First-principles data

vacuum-separated HfO$_{2}$ (110) slab containing 8 cation planes and constructed from the non-centrosymmetric orthorhombic structure (space group Pca2_1), peroxide-type oxygen adsorption on both sides, 3 O per side per 36 Å² cell, polar c-axis
functional: r2SCAN+rVV10
remark: not checked against measurements
effective coordination number in cation layer 7, counted from the surface with the higher vacuum level: 7.0
effective coordination number in cation layer 8, counted from the surface with the higher vacuum level: 6.7

slab model of the monoclinic ZrO$_{2}$ (-101) surface (P21/c, free-standing, 8 cation layers), 35 Å² surface cell, 3 NH$_{3}$ added to each of the top and bottom faces
functional: r2SCAN+rVV10
remark: not checked against measurements; some molecules are loosely bound and turn easily; sensitive to the arrangement of H
effective coordination number in cation layer 7, counted from the surface with the higher vacuum level: 6.8
effective coordination number in cation layer 8, counted from the surface with the higher vacuum level: 6.4